Calculated properties

Within r2SCAN+U, rubidium manganate in Pnma, orthorhombic is found to have an E<sub>VBM</sub> − E<sub>VBM</sub>(opposite spin) of 1.57 eV and a spin splitting between the conduction band edges of 0.90 eV.